AcAgHg2F8 in I-4m2
functional: r2SCAN shifted to the HSE06 gap
theoretical absorption edge offset above Eg: 1.10 eV
E_onset (direct absorption, α = 10/μm): 5.65 eV
α_direct at λ = 589 nm: 0.00 per μm
maximum theoretical PV efficiency for a 0.5-micrometer-thick absorber (direct absorption only): 2.4 %

Na2CaCdSb2 in Pmc21
functional: r2SCAN+rVV10 shifted to the HSE06 gap
theoretical absorption edge offset above Eg: 0.17 eV
E_onset (direct absorption, α = 10/μm): 2.06 eV
α_direct at λ = 589 nm: 11 per μm
maximum theoretical PV efficiency for a 0.5-micrometer-thick absorber (direct absorption only): 25.8 %

RbCdBe2F8 in C2/m
functional: r2SCAN shifted to the HSE06 gap
theoretical absorption edge offset above Eg: 0.06 eV
E_onset (direct absorption, α = 10/μm): 2.97 eV
α_direct at λ = 589 nm: 0.00 per μm
maximum theoretical PV efficiency for a 0.5-micrometer-thick absorber (direct absorption only): 5.7 %

Ba2YAg5Se6 in C2/m
functional: r2SCAN+rVV10 shifted to the HSE06 gap
theoretical absorption edge offset above Eg: 0.31 eV
E_onset (direct absorption, α = 10/μm): 2.87 eV
α_direct at λ = 589 nm: 0.34 per μm
maximum theoretical PV efficiency for a 0.5-micrometer-thick absorber (direct absorption only): 15.7 %

ZnSiSb2 in I-42d
functional: r2SCAN+rVV10 shifted to the HSE06 gap
theoretical absorption edge offset above Eg: 0.33 eV
E_onset (direct absorption, α = 10/μm): 2.04 eV
α_direct at λ = 589 nm: 18 per μm
maximum theoretical PV efficiency for a 0.5-micrometer-thick absorber (direct absorption only): 22.9 %

K3BiCd2O6 in C2/m
functional: r2SCAN shifted to the HSE06 gap
theoretical absorption edge offset above Eg: 0.57 eV
E_onset (direct absorption, α = 10/μm): 3.68 eV
α_direct at λ = 589 nm: 0.00 per μm
maximum theoretical PV efficiency for a 0.5-micrometer-thick absorber (direct absorption only): 4.1 %

h-indium manganite in P63cm
functional: r2SCAN+U shifted to the HSE06 gap
theoretical absorption edge offset above Eg: 0.03 eV
E_onset (direct absorption, α = 10/μm): 3.93 eV
α_direct at λ = 589 nm: 0.00 per μm
maximum theoretical PV efficiency for a 0.5-micrometer-thick absorber (direct absorption only): 12.4 %

Ba4RuIr2O10 in Cmc21
functional: r2SCAN shifted to the HSE06 gap
theoretical absorption edge offset above Eg: 0.00 eV
E_onset (direct absorption, α = 10/μm): 1.40 eV
α_direct at λ = 589 nm: 23 per μm
maximum theoretical PV efficiency for a 0.5-micrometer-thick absorber (direct absorption only): 33.5 %

Li2MgNpSe4 in P2/m
functional: r2SCAN shifted to the HSE06 gap
theoretical absorption edge offset above Eg: 0.26 eV
E_onset (direct absorption, α = 10/μm): 2.37 eV
α_direct at λ = 589 nm: 0.38 per μm
maximum theoretical PV efficiency for a 0.5-micrometer-thick absorber (direct absorption only): 17.1 %

Rh3InSnS2 in R-3m
functional: r2SCAN shifted to the HSE06 gap
theoretical absorption edge offset above Eg: 0.09 eV
E_onset (direct absorption, α = 10/μm): 0.77 eV
α_direct at λ = 589 nm: 70 per μm
maximum theoretical PV efficiency for a 0.5-micrometer-thick absorber (direct absorption only): 11.0 %

InGeSe in R-3m
functional: r2SCAN+rVV10 shifted to the HSE06 gap
theoretical absorption edge offset above Eg: 0.23 eV
E_onset (direct absorption, α = 10/μm): 2.38 eV
α_direct at λ = 589 nm: 7.6 per μm
maximum theoretical PV efficiency for a 0.5-micrometer-thick absorber (direct absorption only): 20.8 %

InSnSe3 in P-31m
functional: r2SCAN+rVV10 shifted to the HSE06 gap
theoretical absorption edge offset above Eg: 0.78 eV
E_onset (direct absorption, α = 10/μm): 2.09 eV
α_direct at λ = 589 nm: 10 per μm
maximum theoretical PV efficiency for a 0.5-micrometer-thick absorber (direct absorption only): 11.5 %

Tl2CuPa2S6 in C2/m
functional: r2SCAN+rVV10 shifted to the HSE06 gap
theoretical absorption edge offset above Eg: 0.00 eV
E_onset (direct absorption, α = 10/μm): 1.06 eV
α_direct at λ = 589 nm: 2.8 per μm
maximum theoretical PV efficiency for a 0.5-micrometer-thick absorber (direct absorption only): 29.7 %

ZnPuCl6 in P-31m
functional: r2SCAN+rVV10 shifted to the HSE06 gap
theoretical absorption edge offset above Eg: 0.07 eV
E_onset (direct absorption, α = 10/μm): 3.89 eV
α_direct at λ = 589 nm: 0.00 per μm
maximum theoretical PV efficiency for a 0.5-micrometer-thick absorber (direct absorption only): 5.8 %

HgAsP in P3m1
functional: r2SCAN+rVV10 shifted to the HSE06 gap
theoretical absorption edge offset above Eg: 0.53 eV
E_onset (direct absorption, α = 10/μm): 1.61 eV
α_direct at λ = 589 nm: 39 per μm
maximum theoretical PV efficiency for a 0.5-micrometer-thick absorber (direct absorption only): 14.9 %

Cs2Sc2TiSe6 in C2/m
functional: r2SCAN+rVV10 shifted to the HSE06 gap
theoretical absorption edge offset above Eg: 0.35 eV
E_onset (direct absorption, α = 10/μm): 1.86 eV
α_direct at λ = 589 nm: 12 per μm
maximum theoretical PV efficiency for a 0.5-micrometer-thick absorber (direct absorption only): 21.4 %